Crystal  Symmetry  System  Method  Remark  Result
C3H5N3O8  Cmc2_1, #36  at 4 GPa  r2SCAN+D3(BJ)  doubtful  hole effective mass (harmonic mean over directions) 4.284 m0
CaHfN2  P4/nmm, #129  -  PBEsol  -  hole effective mass (harmonic mean over directions) 0.578 m0; shear modulus (VRH average) 27.94 GPa; E_VRH 78.15 GPa; elastic stiffness coefficient c11 146.3 GPa; elastic stiffness coefficient c12 141.2 GPa
Ga2Al4Sb5As  Cm, #8  -  LDA  -  hole effective mass (harmonic mean over directions) 0.120 m0
LiO  Cmce  -  LDA  doubtful: it relaxed to a cell whose proportions differ from the given one's by over 8%  hole effective mass (harmonic mean over directions) 1.820 m0